DFT results

## 2×1 reconstructed Si0.5Ge0.5(100) surface, each dimer atom bearing one H, with O added at a density of 1.6 per square nanometre, recoil ejection of SiH from the surface, single-trajectory MD, 11.69 eV recoil of the whole SiH group along the outward surface normal, 2 Si-Ge and 1 Si-O bonds to the surface, Si 1.36 Å below the highest atom, 1.22 nm² cell, 0 K
r2SCAN molecular dynamics results
F_restoring on SiH at t = 6.11 fs: 4.41 eV/Å
F_restoring on SiH at t = 12.92 fs: 6.11 eV/Å
F_restoring on SiH at t = 19.96 fs: 4.47 eV/Å
F_restoring on SiH at t = 30.08 fs: 3.05 eV/Å
F_restoring on SiH at t = 42.14 fs: 1.55 eV/Å
F_restoring on SiH at t = 56.86 fs: 1.21 eV/Å